formula & space group & method & remark & V/N [Å3/atom] \\
\hline
ordered Mg$_{0.5}$Zn$_{0.5}$TiO$_3$ & No. 146 & vdW-DF3-opt1 & - & 10.3 \\
Zn$_2$CuAg & No. 74 & DFT (LDA) & - & 13.6 \\
ordered Zn$_{0.6}$Cd$_{0.4}$S$_{0.8}$Se$_{0.2}$ & No. 1 & DFT (PBEsol) & - & 21.8 \\
ordered Mg$_{0.5}$Hg$_{0.5}$SiAs$_2$ & No. 40 & DFT (PBEsol) & - & 23.9 \\
ZnGa$_2$Se$_4$ & No. 227 & DFT (LDA) & - & 20.9 \\
RuCs2F2Br4 & I4/mmm & SevenNet-0 (machine-learned potential) & doubtful: it relaxed to a cell whose proportions differ from the given one's by over 8% & 33.1 \\
RuInO$_4$ & No. 13 & DFT (PBEsol) & not the ground state; doubtful & 11.6 \\
B$_3$PAsSb & No. 8 & DFT (PBEsol) & - & 14.2 \\